Simulation summary

Compound	Space group	Case	Method	Remark	Result	experimental value
BiO$_{2}$	C2/c	ε$_{biax}$ = +3% in the (001) plane	HSE06	-	calculated band-gap energy 2.03 eV	unstrained BiO2 (monoclinic, C2/c): optical gap 2.0 eV (powder, UV-Vis diffuse reflectance)
Na2UO3	C2/m	-	r2SCAN	doubtful	bulk modulus B$_{0}$ 71 GPa	-